Calculated properties

ScZrIr₂ (Fm3̄m) | LDA | N(E) within ~0.2 eV of E_F: 0.751 states/eV per atom | Fermi-surface average of v_F: 4.940 10⁵ m/s
Sc₂SbSe (P4/mmm) | mBEEF | N(E) within ~0.2 eV of E_F: 0.466 states/eV per atom | Fermi-surface average of v_F: 5.435 10⁵ m/s
gamma′-TaCo₃, +2.4% biaxial strain in the (111) plane | LDA | N(E) within ~0.2 eV of E_F: 1.073 states/eV per atom | Fermi-surface average of v_F: 2.440 10⁵ m/s | E(ε) − E(0): 22.80 meV per atom | ⟨σ_∥⟩ (tension positive): 13.02 GPa
HfTaW2Mo4 (P4/mmm) | HSE06 | N(E) within ~0.2 eV of E_F: 0.487 states/eV per atom